First-principles data

a-Ga-Zn-O (cation ratio Ga:Zn = 5:1), O atom (bonded to 3 Ga; 3.09 Å from the defect) at interstitial H (charge +1; as a hydroxyl; nearest metals Ga at 2.3 Å, Ga at 2.4 Å, Ga at 2.7 Å, Ga at 2.9 Å and Ga at 3.0 Å) by LAK on r²SCAN geometries (remark: such values missed their lab check; a learned potential made the glass) => ¹⁷O quadrupolar coupling constant C_Q 5.74 MHz
amorphous In-Ga oxide (In:Ga = 1:1), O atom (bonded to 2 In and 1 Ga; 3.41 Å from the defect) at an O vacancy holding two H (charge 0; as two H on metals; the missing O was bonded to 3 In and 1 Ga; nearest metals In at 1.9 Å, In at 2.1 Å, Ga at 2.4 Å, In at 2.5 Å and In at 3.9 Å) by r2SCAN (remark: such values missed their lab check; a learned potential made the glass) => ¹⁷O quadrupolar coupling constant C_Q 3.30 MHz, asymmetry parameter η of the electric field gradient tensor 0.53